Computed values

Calculations on D019 WIr3 with r2SCAN+D3(BJ)-ATM yield a density of states within about 0.4 eV of the Fermi level of 0.533 states/eV per atom. With r2SCAN, we obtain for a neutral In-on-Sn antisite (site 1 of 3) in La2Pd3InSn4 (space group P-4m2) (30-atom cell) a density of states within about 0.4 eV of the Fermi level of 0.371 states/eV per atom.